Relaxed structures from a DFT study of a Si vacancy near the interface of pseudomorphic Ge on Si(001)

They can include metastable forms and reference structures, such as a clean host or a free molecule. Learned potentials proposed many of the starting structures, and made any amorphous part.

A periodic cell (Ge120Si119, charge +2), relaxed in r2SCAN:
239
Lattice="12.174 0 0 0 12.174 0 0 0 33.8162" pbc="T T T"
Ge 7.924 0.625 0.664
Ge 11.558 1.825 0.68
Ge 3.019 3.025 0.663
Ge 6.689 4.261 0.679
Ge 10.344 5.478 0.69
Ge 1.813 6.692 0.687
Ge 5.47 7.913 0.673
Ge 9.127 9.132 0.687
Ge 0.597 10.346 0.69
Ge 4.253 11.564 0.677
Ge 2.419 4.854 2.145
Ge 6.077 6.087 2.149
Ge 4.863 9.738 2.149
Ge 8.522 10.969 2.145
Ge 12.165 0 2.157
Ge 3.642 1.214 2.15
Ge 7.301 2.435 2.15
Ge 10.951 3.649 2.156
Ge 9.732 7.304 2.16
Ge 1.209 8.518 2.16
Ge 1.819 0.607 3.609
Ge 5.471 1.826 3.602
Ge 9.123 3.044 3.61
Ge 0.6 4.257 3.613
Ge 4.248 5.47 3.599
Ge 7.901 6.697 3.608
Ge 11.557 7.912 3.616
Ge 3.039 9.129 3.609
Ge 6.692 10.356 3.599
Ge 10.341 11.568 3.614
Ge 6.079 0.001 5.08
Ge 9.732 1.219 5.086
Ge 1.211 2.432 5.087
Ge 4.862 3.65 5.08
Ge 8.512 4.87 5.083
Ge 12.166 6.084 5.087
Ge 3.644 7.297 5.078
Ge 7.297 8.527 5.078
Ge 10.95 9.74 5.087
Ge 2.429 10.955 5.084
Ge 7.905 0.609 6.539
Ge 11.558 1.826 6.541
Ge 3.038 3.043 6.539
Ge 6.686 4.26 6.537
Ge 10.338 5.477 6.54
Ge 1.819 6.695 6.54
Ge 5.471 7.913 6.532
Ge 9.122 9.131 6.539
Ge 0.603 10.349 6.541
Ge 4.255 11.566 6.538
Ge 12.168 0 8.02
Ge 3.647 1.217 8.017
Ge 7.296 2.434 8.017
Ge 10.949 3.652 8.019
Ge 2.428 4.869 8.018
Ge 6.079 6.087 8.014
Ge 9.731 7.304 8.018
Ge 1.211 8.521 8.018
Ge 4.863 9.737 8.015
Ge 8.514 10.956 8.018
Ge 1.821 0.61 9.473
Ge 5.472 1.826 9.473
Ge 9.122 3.043 9.473
Ge 0.602 4.26 9.473
Ge 4.255 5.48 9.473
Ge 7.904 6.695 9.472
Ge 11.558 7.913 9.472
Ge 3.038 9.131 9.473
Ge 6.688 10.347 9.473
Ge 10.341 11.566 9.473
Ge 6.081 0 10.951
Ge 9.732 1.217 10.952
Ge 1.212 2.435 10.952
Ge 4.863 3.652 10.951
Ge 8.512 4.868 10.951
Ge 12.166 6.086 10.951
Ge 3.647 7.305 10.953
Ge 7.296 8.52 10.953
Ge 10.951 9.739 10.951
Ge 2.432 10.957 10.951
Ge 7.906 0.61 12.408
Ge 11.559 1.826 12.405
Ge 3.039 3.042 12.408
Ge 6.688 4.26 12.409
Ge 10.339 5.477 12.405
Ge 1.82 6.694 12.406
Ge 5.472 7.913 12.413
Ge 9.123 9.132 12.406
Ge 0.605 10.348 12.405
Ge 4.257 11.566 12.409
Ge 12.171 0 13.879
Ge 3.649 1.217 13.886
Ge 7.296 2.435 13.886
Ge 10.948 3.651 13.88
Ge 2.428 4.867 13.883
Ge 6.077 6.082 13.887
Ge 9.731 7.304 13.879
Ge 1.214 8.521 13.879
Ge 4.869 9.743 13.887
Ge 8.517 10.958 13.883
Ge 1.821 0.608 15.338
Ge 5.473 1.826 15.346
Ge 9.124 3.044 15.338
Ge 0.6 4.259 15.334
Ge 4.252 5.469 15.346
Ge 7.905 6.698 15.336
Ge 11.56 7.913 15.33
Ge 3.041 9.127 15.336
Ge 6.694 10.357 15.346
Ge 10.345 11.568 15.334
Ge 6.092 0.009 16.828
Ge 9.74 1.218 16.809
Ge 1.207 2.433 16.809
Ge 4.854 3.643 16.828
Ge 8.514 4.872 16.808
Ge 12.167 6.087 16.801
Ge 3.647 7.301 16.811
Ge 7.3 8.524 16.811
Ge 10.954 9.739 16.801
Ge 2.432 10.953 16.806
Si 7.926 0.624 18.231
Si 11.56 1.827 18.219
Si 3.02 3.03 18.23
Si 6.69 4.264 18.216
Si 10.343 5.482 18.207
Si 1.816 6.694 18.208
Si 5.474 7.913 18.216
Si 9.13 9.133 18.209
Si 0.604 10.345 18.207
Si 4.255 11.562 18.215
Si 3.627 1.193 19.59
Si 7.321 2.461 19.591
Si 10.953 3.661 19.571
Si 2.417 4.871 19.575
Si 6.085 6.089 19.578
Si 9.741 7.308 19.568
Si 1.205 8.518 19.567
Si 4.86 9.737 19.576
Si 8.529 10.956 19.575
Si 12.167 12.165 19.57
Si 5.473 1.827 20.907
Si 0.593 4.266 20.945
Si 4.25 5.477 20.927
Si 7.921 6.703 20.936
Si 11.56 7.914 20.941
Si 3.026 9.122 20.935
Si 6.696 10.348 20.926
Si 10.353 11.561 20.945
Si 1.799 0.557 20.97
Si 9.148 3.098 20.972
Si 6.059 0.001 22.265
Si 9.734 1.23 22.28
Si 1.213 2.424 22.28
Si 4.887 3.652 22.267
Si 12.169 6.099 22.321
Si 3.642 7.304 22.29
Si 7.302 8.522 22.288
Si 10.949 9.727 22.319
Si 8.575 4.951 22.369
Si 2.374 10.877 22.364
Si 7.878 0.643 23.609
Si 11.56 1.829 23.639
Si 3.068 3.011 23.611
Si 6.708 4.284 23.634
Si 5.473 7.912 23.627
Si 4.238 11.543 23.633
Si 1.833 6.67 23.671
Si 9.11 9.154 23.669
Si 10.395 5.642 23.803
Si 0.552 10.191 23.797
Si 3.646 1.198 24.984
Si 7.298 2.453 24.984
Si 10.974 3.683 24.997
Si 2.481 4.824 24.964
Si 6.102 6.104 24.98
Si 4.843 9.721 24.979
Si 8.462 11.001 24.959
Si 12.145 12.146 24.995
Si 1.122 8.27 25.249
Si 9.831 7.569 25.258
Si 1.809 0.598 26.33
Si 5.472 1.825 26.333
Si 9.136 3.052 26.329
Si 0.65 4.276 26.325
Si 4.283 5.479 26.341
Si 6.662 10.346 26.339
Si 10.293 11.546 26.319
Si 7.916 6.74 26.353
Si 3.032 9.085 26.355
Si 0.145 6.297 27.42
Si 10.798 9.516 27.403
Si 9.719 1.212 27.686
Si 1.226 2.434 27.688
Si 4.888 3.653 27.691
Si 8.548 4.899 27.674
Si 3.689 7.295 27.717
Si 7.253 8.527 27.715
Si 2.395 10.924 27.675
Si 6.056 12.17 27.69
Si 10.451 5.602 28.872
Si 0.49 10.218 28.865
Si 7.891 0.61 29.038
Si 11.559 1.823 29.019
Si 3.053 3.039 29.04
Si 6.721 4.272 29.039
Si 1.835 6.693 29.007
Si 9.111 9.126 29
Si 4.223 11.551 29.039
Si 5.471 7.912 29.086
Si 10.985 3.723 30.3
Si 9.751 7.307 30.349
Si 1.191 8.515 30.349
Si 12.131 12.095 30.297
Si 3.641 1.206 30.395
Si 7.303 2.442 30.394
Si 2.428 4.864 30.38
Si 6.095 6.079 30.412
Si 4.848 9.743 30.411
Si 8.518 10.956 30.376
Si 1.786 0.563 31.695
Si 9.156 3.084 31.696
Si 0.6 4.264 31.73
Si 4.251 5.479 31.747
Si 7.934 6.691 31.739
Si 11.558 7.912 31.733
Si 3.007 9.133 31.738
Si 6.693 10.344 31.744
Si 10.343 11.558 31.729
Si 5.472 1.824 31.75
Si 6.089 -0.001 33.101
Si 9.752 1.239 33.062
Si 1.191 2.407 33.062
Si 4.856 3.649 33.102
Si 8.526 4.868 33.099
Si 12.165 6.086 33.096
Si 3.632 7.306 33.095
Si 7.308 8.517 33.095
Si 10.95 9.735 33.096
Si 2.416 10.954 33.099

A periodic cell (Ge120Si119, charge +2), relaxed in r2SCAN:
239
Lattice="12.174 0 0 0 12.174 0 0 0 33.8162" pbc="T T T"
Ge 7.921 0.62 0.663
Ge 11.568 1.829 0.682
Ge 3.035 3.044 0.682
Ge 6.683 4.253 0.663
Ge 10.343 5.483 0.685
Ge 1.822 6.697 0.69
Ge 5.476 7.912 0.679
Ge 9.128 9.135 0.68
Ge 0.609 10.35 0.69
Ge 4.261 11.564 0.683
Ge 7.302 2.437 2.145
Ge 6.081 6.08 2.145
Ge 8.523 10.967 2.145
Ge 0 0.004 2.157
Ge 3.65 1.218 2.153
Ge 10.954 3.655 2.154
Ge 2.43 4.869 2.158
Ge 9.735 7.309 2.155
Ge 1.216 8.523 2.162
Ge 4.87 9.738 2.155
Ge 1.827 0.611 3.611
Ge 5.479 1.827 3.605
Ge 9.126 3.045 3.605
Ge 0.604 4.261 3.612
Ge 4.258 5.478 3.609
Ge 7.907 6.693 3.604
Ge 11.561 7.915 3.612
Ge 3.044 9.132 3.612
Ge 6.699 10.354 3.604
Ge 10.347 11.569 3.608
Ge 6.087 0.002 5.083
Ge 9.736 1.22 5.083
Ge 1.216 2.436 5.086
Ge 4.869 3.652 5.083
Ge 8.518 4.87 5.083
Ge 12.171 6.088 5.087
Ge 3.652 7.304 5.085
Ge 7.303 8.523 5.078
Ge 10.954 9.742 5.085
Ge 2.435 10.958 5.087
Ge 7.912 0.61 6.54
Ge 11.563 1.827 6.539
Ge 3.043 3.045 6.539
Ge 6.694 4.262 6.54
Ge 10.344 5.479 6.54
Ge 1.825 6.697 6.54
Ge 5.479 7.916 6.538
Ge 9.128 9.131 6.538
Ge 0.608 10.35 6.54
Ge 4.262 11.567 6.54
Ge 12.172 0.001 8.019
Ge 3.652 1.219 8.019
Ge 7.303 2.435 8.018
Ge 10.954 3.652 8.018
Ge 2.434 4.87 8.019
Ge 6.087 6.089 8.019
Ge 9.737 7.305 8.019
Ge 1.217 8.523 8.019
Ge 4.871 9.74 8.019
Ge 8.52 10.956 8.018
Ge 1.826 0.61 9.472
Ge 5.479 1.827 9.474
Ge 9.128 3.044 9.474
Ge 0.607 4.261 9.472
Ge 4.261 5.479 9.473
Ge 7.912 6.698 9.477
Ge 11.563 7.915 9.473
Ge 3.044 9.131 9.473
Ge 6.696 10.348 9.477
Ge 10.346 11.567 9.473
Ge 6.088 0.001 10.954
Ge 9.737 1.218 10.953
Ge 1.216 2.435 10.95
Ge 4.87 3.652 10.953
Ge 8.52 4.869 10.954
Ge 12.172 6.087 10.951
Ge 3.653 7.304 10.952
Ge 7.304 8.522 10.959
Ge 10.955 9.741 10.952
Ge 2.436 10.958 10.951
Ge 7.912 0.611 12.411
Ge 11.563 1.829 12.405
Ge 3.043 3.042 12.405
Ge 6.696 4.26 12.411
Ge 10.346 5.481 12.408
Ge 1.825 6.695 12.404
Ge 5.477 7.908 12.414
Ge 9.131 9.138 12.413
Ge 0.608 10.351 12.404
Ge 4.262 11.565 12.408
Ge 0 0.004 13.878
Ge 3.651 1.216 13.882
Ge 7.303 2.435 13.89
Ge 10.956 3.654 13.882
Ge 2.433 4.866 13.878
Ge 6.082 6.079 13.893
Ge 9.736 7.306 13.883
Ge 1.217 8.522 13.876
Ge 4.873 9.738 13.883
Ge 8.526 10.965 13.893
Ge 1.823 0.612 15.335
Ge 5.474 1.825 15.341
Ge 9.133 3.046 15.341
Ge 0.61 4.261 15.335
Ge 4.252 5.466 15.346
Ge 7.912 6.697 15.342
Ge 11.566 7.917 15.332
Ge 3.042 9.13 15.332
Ge 6.697 10.348 15.342
Ge 10.355 11.581 15.347
Ge 6.085 0 16.813
Ge 9.756 1.236 16.828
Ge 1.216 2.436 16.812
Ge 4.851 3.635 16.828
Ge 8.522 4.871 16.814
Ge 0.004 6.089 16.801
Ge 3.647 7.302 16.804
Ge 7.305 8.522 16.818
Ge 10.961 9.743 16.804
Ge 2.43 10.956 16.801
Si 7.919 0.612 18.205
Si 11.584 1.853 18.246
Si 3.023 3.02 18.246
Si 6.687 4.261 18.206
Si 10.359 5.481 18.209
Si 1.824 6.699 18.212
Si 5.466 7.918 18.212
Si 9.142 9.129 18.212
Si 0.609 10.349 18.212
Si 4.248 11.566 18.209
Si 3.617 1.175 19.613
Si 7.303 2.436 19.558
Si 10.989 3.697 19.612
Si 2.432 4.876 19.578
Si 6.082 6.09 19.562
Si 9.767 7.303 19.57
Si 1.216 8.523 19.575
Si 4.839 9.743 19.569
Si 8.523 10.956 19.56
Si 0 12.17 19.578
Si 5.472 1.818 20.913
Si 9.133 3.056 20.913
Si 4.259 5.477 20.93
Si 7.927 6.692 20.896
Si 6.679 10.355 20.895
Si 10.345 11.571 20.928
Si 1.789 0.534 21.011
Si 0.643 4.339 21.01
Si 11.583 7.92 20.959
Si 3.023 9.127 20.96
Si 7.301 8.523 22.222
Si 9.72 1.223 22.268
Si 1.216 2.436 22.289
Si 4.884 3.65 22.27
Si 8.551 4.885 22.269
Si 3.664 7.305 22.306
Si 10.938 9.742 22.301
Si 6.053 12.161 22.269
Si 0.112 6.216 22.44
Si 2.32 10.828 22.442
Si 7.886 0.608 23.617
Si 11.548 1.828 23.62
Si 3.057 3.046 23.621
Si 6.719 4.266 23.617
Si 10.38 5.513 23.632
Si 5.521 7.907 23.593
Si 9.083 9.141 23.59
Si 4.225 11.534 23.634
Si 1.977 6.913 23.899
Si 0.449 10.133 23.896
Si 3.639 1.207 24.978
Si 7.303 2.436 24.975
Si 10.965 3.666 24.978
Si 2.482 4.886 24.987
Si 6.114 6.089 24.968
Si 9.745 7.352 24.952
Si 4.86 9.695 24.956
Si 8.492 10.958 24.967
Si 12.123 12.161 24.984
Si 11.658 8.176 26.051
Si 2.948 8.871 26.057
Si 1.801 0.58 26.31
Si 5.477 1.808 26.324
Si 9.128 3.065 26.324
Si 0.63 4.292 26.312
Si 4.313 5.435 26.348
Si 7.932 6.716 26.328
Si 6.674 10.332 26.327
Si 10.292 11.614 26.345
Si 0.05 6.251 27.505
Si 2.381 10.796 27.506
Si 3.666 7.281 27.64
Si 10.942 9.768 27.636
Si 9.706 1.253 27.697
Si 1.215 2.435 27.668
Si 4.898 3.619 27.698
Si 8.537 4.895 27.675
Si 7.303 8.524 27.681
Si 6.068 12.152 27.674
Si 10.403 5.562 28.941
Si 4.201 11.486 28.94
Si 7.888 0.611 29.041
Si 11.562 1.84 29.027
Si 3.042 3.032 29.027
Si 6.717 4.262 29.043
Si 1.826 6.71 28.987
Si 5.475 7.914 29.021
Si 9.134 9.133 29.018
Si 0.605 10.338 28.987
Si 3.628 1.164 30.336
Si 10.976 3.708 30.336
Si 7.302 2.436 30.401
Si 2.422 4.875 30.362
Si 6.081 6.088 30.383
Si 9.75 7.314 30.372
Si 1.215 8.523 30.366
Si 4.855 9.733 30.372
Si 8.525 10.959 30.381
Si 0.008 12.171 30.363
Si 1.822 0.602 31.736
Si 5.455 1.802 31.717
Si 9.149 3.071 31.717
Si 0.608 4.271 31.737
Si 4.246 5.481 31.732
Si 7.916 6.7 31.732
Si 11.571 7.919 31.74
Si 3.034 9.128 31.739
Si 6.69 10.347 31.73
Si 10.358 11.566 31.732
Si 9.755 1.233 33.077
Si 1.215 2.436 33.088
Si 4.849 3.639 33.076
Si 8.52 4.875 33.093
Si 12.172 6.092 33.1
Si 3.645 7.303 33.098
Si 7.302 8.524 33.091
Si 10.959 9.743 33.099
Si 2.432 10.954 33.1
Si 6.085 12.172 33.092

A periodic cell (Ge120Si119), relaxed in r2SCAN:
239
Lattice="12.174 0 0 0 12.174 0 0 0 33.8162" pbc="T T T"
Ge 7.923 0.622 0.674
Ge 11.571 1.831 0.693
Ge 3.038 3.046 0.693
Ge 6.686 4.255 0.674
Ge 10.347 5.484 0.695
Ge 1.825 6.699 0.7
Ge 5.478 7.914 0.689
Ge 9.131 9.136 0.69
Ge 0.61 10.351 0.7
Ge 4.262 11.565 0.694
Ge 0.001 0.005 2.163
Ge 3.651 1.22 2.159
Ge 7.303 2.438 2.151
Ge 10.956 3.656 2.16
Ge 2.432 4.871 2.163
Ge 6.083 6.082 2.151
Ge 9.737 7.31 2.16
Ge 1.217 8.525 2.167
Ge 4.871 9.739 2.16
Ge 8.525 10.968 2.15
Ge 1.827 0.612 3.624
Ge 5.48 1.828 3.618
Ge 9.128 3.047 3.618
Ge 0.606 4.263 3.624
Ge 4.261 5.479 3.62
Ge 7.908 6.694 3.615
Ge 11.563 7.916 3.624
Ge 3.045 9.133 3.624
Ge 6.699 10.354 3.615
Ge 10.347 11.57 3.62
Ge 6.086 0.002 5.084
Ge 9.736 1.221 5.085
Ge 1.216 2.437 5.088
Ge 4.87 3.654 5.085
Ge 8.52 4.872 5.084
Ge 12.171 6.089 5.088
Ge 3.652 7.305 5.087
Ge 7.303 8.524 5.079
Ge 10.954 9.743 5.086
Ge 2.435 10.959 5.088
Ge 7.911 0.61 6.549
Ge 11.562 1.828 6.549
Ge 3.044 3.046 6.549
Ge 6.695 4.263 6.549
Ge 10.345 5.479 6.55
Ge 1.825 6.697 6.55
Ge 5.479 7.916 6.547
Ge 9.127 9.131 6.547
Ge 0.607 10.35 6.549
Ge 4.262 11.567 6.55
Ge 12.171 0.001 8.014
Ge 3.652 1.219 8.014
Ge 7.303 2.436 8.014
Ge 10.953 3.653 8.014
Ge 2.434 4.871 8.014
Ge 6.087 6.091 8.014
Ge 9.736 7.306 8.014
Ge 1.216 8.523 8.014
Ge 4.869 9.741 8.014
Ge 8.518 10.956 8.014
Ge 1.825 0.609 9.476
Ge 5.478 1.827 9.478
Ge 9.127 3.045 9.478
Ge 0.607 4.262 9.476
Ge 4.261 5.479 9.477
Ge 7.912 6.698 9.481
Ge 11.563 7.914 9.477
Ge 3.043 9.131 9.477
Ge 6.693 10.347 9.481
Ge 10.344 11.566 9.477
Ge 6.085 0.001 10.944
Ge 9.735 1.218 10.943
Ge 1.215 2.435 10.939
Ge 4.87 3.653 10.943
Ge 8.519 4.87 10.944
Ge 12.17 6.088 10.942
Ge 3.652 7.304 10.943
Ge 10.953 9.741 10.942
Ge 2.434 10.957 10.941
Ge 7.302 8.522 10.951
Ge 7.91 0.609 12.41
Ge 11.563 1.829 12.402
Ge 3.042 3.041 12.403
Ge 6.695 4.26 12.41
Ge 10.345 5.48 12.406
Ge 1.824 6.695 12.403
Ge 5.475 7.907 12.413
Ge 9.129 9.137 12.412
Ge 0.606 10.349 12.403
Ge 4.26 11.563 12.406
Ge 12.171 0.003 13.866
Ge 3.649 1.216 13.869
Ge 7.302 2.434 13.878
Ge 10.955 3.653 13.869
Ge 2.432 4.866 13.866
Ge 6.08 6.079 13.882
Ge 9.733 7.306 13.872
Ge 1.215 8.522 13.864
Ge 4.87 9.737 13.872
Ge 8.523 10.964 13.881
Ge 1.821 0.609 15.329
Ge 5.472 1.823 15.335
Ge 9.133 3.044 15.335
Ge 0.609 4.259 15.329
Ge 4.25 5.464 15.341
Ge 7.909 6.696 15.338
Ge 11.564 7.914 15.326
Ge 3.04 9.128 15.327
Ge 6.694 10.346 15.338
Ge 10.354 11.577 15.34
Ge 9.754 1.233 16.817
Ge 1.214 2.434 16.801
Ge 4.849 3.633 16.818
Ge 8.522 4.869 16.802
Ge 0.003 6.088 16.792
Ge 3.645 7.301 16.795
Ge 7.301 8.521 16.81
Ge 10.958 9.741 16.795
Ge 2.426 10.954 16.792
Ge 6.081 12.172 16.803
Si 7.918 0.608 18.199
Si 11.582 1.848 18.238
Si 3.021 3.015 18.24
Si 6.687 4.257 18.198
Si 10.358 5.478 18.203
Si 1.823 6.696 18.206
Si 5.463 7.915 18.207
Si 9.14 9.126 18.207
Si 0.607 10.344 18.206
Si 4.245 11.562 18.204
Si 3.614 1.17 19.608
Si 7.301 2.433 19.55
Si 10.987 3.693 19.604
Si 2.431 4.872 19.572
Si 6.083 6.086 19.553
Si 9.766 7.301 19.564
Si 1.214 8.52 19.57
Si 4.835 9.74 19.565
Si 8.52 10.953 19.555
Si 12.172 12.167 19.573
Si 5.471 1.813 20.908
Si 9.132 3.053 20.908
Si 4.261 5.471 20.923
Si 7.925 6.69 20.891
Si 6.676 10.351 20.892
Si 10.343 11.567 20.926
Si 1.786 0.526 21.011
Si 0.641 4.332 21.002
Si 11.581 7.917 20.957
Si 3.02 9.122 20.958
Si 7.299 8.521 22.22
Si 9.72 1.222 22.265
Si 1.215 2.432 22.285
Si 4.884 3.645 22.265
Si 8.551 4.883 22.266
Si 3.662 7.296 22.299
Si 10.939 9.741 22.302
Si 6.052 12.158 22.267
Si 0.111 6.21 22.432
Si 2.315 10.82 22.445
Si 7.886 0.606 23.615
Si 11.547 1.827 23.62
Si 3.058 3.039 23.619
Si 6.718 4.264 23.614
Si 10.379 5.514 23.631
Si 5.516 7.904 23.59
Si 9.081 9.14 23.588
Si 4.225 11.528 23.634
Si 1.973 6.902 23.886
Si 0.444 10.12 23.911
Si 3.641 1.203 24.977
Si 7.303 2.436 24.974
Si 10.966 3.668 24.977
Si 2.483 4.883 24.978
Si 6.114 6.089 24.967
Si 9.748 7.356 24.954
Si 4.86 9.692 24.959
Si 8.494 10.958 24.968
Si 12.123 12.16 24.984
Si 11.667 8.192 26.04
Si 2.948 8.88 26.065
Si 1.801 0.581 26.312
Si 5.477 1.808 26.324
Si 9.129 3.068 26.324
Si 0.632 4.296 26.309
Si 4.311 5.437 26.345
Si 7.934 6.718 26.326
Si 6.675 10.332 26.328
Si 10.293 11.616 26.348
Si 0.054 6.26 27.5
Si 2.387 10.801 27.513
Si 3.669 7.285 27.641
Si 10.942 9.769 27.638
Si 9.708 1.257 27.7
Si 1.217 2.439 27.668
Si 4.899 3.623 27.698
Si 8.539 4.898 27.676
Si 7.305 8.525 27.684
Si 6.07 12.154 27.677
Si 10.408 5.567 28.939
Si 4.205 11.491 28.948
Si 7.89 0.614 29.046
Si 11.565 1.844 29.03
Si 3.044 3.035 29.03
Si 6.719 4.265 29.045
Si 1.828 6.713 28.988
Si 5.477 7.915 29.024
Si 9.135 9.136 29.022
Si 0.607 10.341 28.99
Si 3.631 1.17 30.343
Si 10.979 3.713 30.338
Si 0.01 0 30.367
Si 7.304 2.439 30.405
Si 2.424 4.879 30.365
Si 6.084 6.09 30.387
Si 9.753 7.317 30.375
Si 1.217 8.527 30.369
Si 4.857 9.735 30.377
Si 8.526 10.961 30.386
Si 1.824 0.604 31.743
Si 5.458 1.806 31.725
Si 9.153 3.074 31.723
Si 0.611 4.274 31.742
Si 4.249 5.483 31.738
Si 7.92 6.701 31.738
Si 11.573 7.921 31.745
Si 3.036 9.13 31.745
Si 6.691 10.35 31.738
Si 10.36 11.568 31.738
Si 6.086 0.001 33.099
Si 9.757 1.236 33.083
Si 1.217 2.439 33.095
Si 4.851 3.643 33.084
Si 8.523 4.877 33.099
Si 0.001 6.095 33.106
Si 3.647 7.306 33.104
Si 7.305 8.525 33.097
Si 10.961 9.745 33.105
Si 2.433 10.956 33.106
